{"compound": "Au5InSb", "space_group": "#123", "method": "HSE", "calculated energy gap [eV]": 0.00}
{"compound": "GaAl4PAs4", "space_group": "Imm2", "method": "DD-RSH-CAM", "calculated energy gap [eV]": 2.31}
{"compound": "Ga2Al5P4Sb3", "space_group": "#160", "method": "HSE", "calculated energy gap [eV]": 0.51}
{"compound": "Ga2AlInAs3Sb", "space_group": "#8", "system": "+2% biaxial strain in the (100) plane", "method": "GW (G0W0 from HSE06)", "calculated energy gap [eV]": 0.86}
{"compound": "KLiMg2Bi2", "space_group": "#99", "method": "r²SCAN", "calculated energy gap [eV]": 0.83}
{"compound": "Sc4Al3GaO12", "space_group": "#2", "method": "r²SCAN", "calculated energy gap [eV]": 5.24}
{"compound": "InSiTe3", "space_group": "#162", "system": "-2.4% uniaxial strain along [1-100], other dimensions held", "method": "rVV10", "remark": "doubtful: the gap is so narrow that the bands may be crossed or inverted", "calculated energy gap [eV]": 0.09}
{"compound": "CoCu2", "space_group": "#12", "method": "PBEsol+DMFT", "calculated energy gap [eV]": 0.00}